First-principles data

crystal & system & theory & remark & result \\
\hline
gas-phase reaction Ti(C5Me5)I3 → Ti(C5Me5)I2 + I & - & PBE0-D3(BJ) & the functionals disagree widely & bond dissociation enthalpy (BDE) at 298 K 219.6 kJ/mol; ΔS of reaction at T = 298 K and p = 1 bar 156 J/(mol K) \\
gas-phase reaction Zr(NMe2)2(OiPr)2 → Zr(NMe2)(OiPr)2 + NMe2 & - & PBE0-D3(BJ) & not checked against measurements & bond dissociation enthalpy (BDE) at 298 K 344.3 kJ/mol; ΔS of reaction at T = 298 K and p = 1 bar 190 J/(mol K) \\
gas-phase reaction Co(SiCl3)(CO)4 → Co(CO)4 + SiCl3 & - & CCSD(T)//PBE0-D3(BJ) & not checked against measurements; a large T1 diagnostic & bond dissociation enthalpy (BDE) at 298 K 270.4 kJ/mol \\
gas-phase reaction Si(NMe2)2(OiPr)2 → Si(NMe2)2(OiPr) + OiPr & - & r2SCAN-D4//PBE0-D3(BJ) & not checked against measurements & bond dissociation enthalpy (BDE) at 298 K 483.0 kJ/mol \\
gas-phase reaction RuCp(allyl)(CO) → RuCp(allyl) + CO & - & ωB97M(2)//PBE0-D3(BJ) & this method missed its lab check & bond dissociation enthalpy (BDE) at 298 K 213.1 kJ/mol \\
gas-phase reaction WO2(NH2)2 → WO2(NH2) + NH2 & - & CCSD(T)//PBE0-D3(BJ) & not checked against measurements & bond dissociation enthalpy (BDE) at 298 K 410.1 kJ/mol \\
gas-phase reaction Ir(iPr-amd)(cod) → Ir(cod) + iPr-amd & cod: 1,5-cyclooctadiene, iPr-amd: N,N'-diisopropylacetamidinato & PBE0-D3(BJ) & not checked against measurements & bond dissociation enthalpy (BDE) at 298 K 456.4 kJ/mol; ΔS of reaction at T = 298 K and p = 1 bar 230 J/(mol K) \\
gas-phase reaction SnCl2(CO) → SnCl2 + CO & - & ωB97M-V//PBE0-D3(BJ) & not checked against measurements; a ligand is only loosely held & bond dissociation enthalpy (BDE) at 298 K 15.8 kJ/mol; reaction Gibbs free energy at 298 K and 1 bar -19 kJ/mol; reaction Gibbs free energy at 500 K and 1 bar -45 kJ/mol; reaction Gibbs free energy at 700 K and 1 bar -71 kJ/mol \\
the gas-phase reaction Si(SiMe3)(OMe)3 → Si(OMe)3 + SiMe3 & - & PBE0-D3(BJ) & - & bond dissociation enthalpy (BDE) at 298 K 328.7 kJ/mol; ΔS of reaction at T = 298 K and p = 1 bar 178 J/(mol K) \\
gas-phase reaction ZnMe(OMe) → Zn(OMe) + Me & - & ωB97M-V//PBE0-D3(BJ) & this method missed its lab check & bond dissociation enthalpy (BDE) at 298 K 318.1 kJ/mol; reaction Gibbs free energy at 298 K and 1 bar 275 kJ/mol; reaction Gibbs free energy at 500 K and 1 bar 244 kJ/mol; reaction Gibbs free energy at 700 K and 1 bar 213 kJ/mol \\
gas-phase reaction SiHMe3 → SiHMe2 + Me & - & PBE0-D3(BJ) & - & bond dissociation enthalpy (BDE) at 298 K 368.9 kJ/mol; ΔS of reaction at T = 298 K and p = 1 bar 171 J/(mol K) \\
gas-phase reaction Cu(hfac)(vtms) → Cu(hfac) + SiMe3(vinyl) & hfac: hexafluoroacetylacetonato, vtms: vinyltrimethylsilane & ωB97M(2)//PBE0-D3(BJ) & this method missed its lab check & bond dissociation enthalpy (BDE) at 298 K 195.9 kJ/mol \\